{"compound": "intermetallic CoCu", "space_group": "P4/nmm", "system": "SL with (m, n) = (2, 2)", "method": "DFT (PBE)", "enthalpy of formation [eV per atom]": 0.09}
{"compound": "Pb2TeSe", "space_group": "P4/nmm", "method": "SevenNet-l3i5 (machine-learned potential)", "enthalpy of formation [eV per atom]": -0.48}
{"compound": "Ge4S2TeSe", "space_group": "Pm", "system": "SL with (m, n) = (2, 2)", "method": "PET-MAD-S 1.6 (machine-learned potential)", "remark": "doubtful: it relaxed to a cell whose proportions differ from the given one's by over 8%", "enthalpy of formation [eV per atom]": -0.13}
{"compound": "Li2TeO3", "space_group": "Cc", "method": "DFT (PBE)", "remark": "doubtful: it includes the strain energy of another functional's geometry", "enthalpy of formation [eV per atom]": -1.44}
{"compound": "β-Mg3As2", "space_group": "P-3m1", "lab value": "Mg3As2 (cubic, Ia-3): formation enthalpy -421 kJ/mol, or -0.873 eV/atom", "method": "PET-MAD-S 1.6 (machine-learned potential)", "enthalpy of formation [eV per atom]": -0.76}
{"compound": "AlInB2Sb4", "space_group": "P-4m2", "system": "2 + 2 superlattice", "method": "PET-MAD-S 1.6 (machine-learned potential)", "enthalpy of formation [eV per atom]": 0.25}
{"compound": "TaVNb2N4 (tantalum vanadium niobium nitride)", "space_group": "Pmm2", "system": "SL with (m, n) = (2, 2)", "method": "SCAN", "remark": "doubtful: it includes the strain energy of another functional's geometry", "enthalpy of formation [eV per atom]": -1.22}
{"compound": "Li2SeO3", "space_group": "Cc", "lab value": "Li2SeO3 (phase not stated): formation enthalpy -1031.8 kJ/mol (298 K, solution calorimetry)", "method": "r2SCAN meta-GGA", "remark": "doubtful: it includes the strain energy of another functional's geometry", "enthalpy of formation [eV per atom]": -1.65}
{"compound": "Cd2SSe", "space_group": "P-4m2", "method": "PET-MAD-S 1.6 (machine-learned potential)", "enthalpy of formation [eV per atom]": -0.79}
{"compound": "HfTiSiGe", "space_group": "Pmma", "system": "SL with (m, n) = (2, 2)", "method": "PET-MAD-S 1.6 (machine-learned potential)", "enthalpy of formation [eV per atom]": -0.45}
{"compound": "NbVO4 (niobium vanadium oxide)", "space_group": "Pmn21", "system": "SL with (m, n) = (2, 2)", "method": "DFT (PBEsol)", "enthalpy of formation [eV per atom]": -2.60}
{"compound": "Ni3Sn2BiSb", "space_group": "Pm", "system": "2 + 2 superlattice", "method": "r2SCAN meta-GGA", "remark": "doubtful: it includes the strain energy of another functional's geometry", "enthalpy of formation [eV per atom]": -0.11}
{"compound": "LiAgGa2O4 (lithium silver gallium oxide)", "space_group": "P3m1", "system": "SL with (m, n) = (2, 2)", "method": "DFT (PBEsol)", "enthalpy of formation [eV per atom]": -1.45}
{"compound": "SnGe3TeSe2S", "space_group": "Pm", "system": "SL with (m, n) = (2, 2)", "method": "SCAN", "remark": "doubtful: it includes the strain energy of another functional's geometry", "enthalpy of formation [eV per atom]": -0.17}
{"compound": "Sn2SSe", "space_group": "Pmn21", "method": "MS2", "remark": "doubtful: it includes the strain energy of another functional's geometry", "enthalpy of formation [eV per atom]": -0.42}
{"compound": "Ta2AsP", "space_group": "Imm2", "method": "SevenNet-0 (machine-learned potential)", "enthalpy of formation [eV per atom]": -0.68}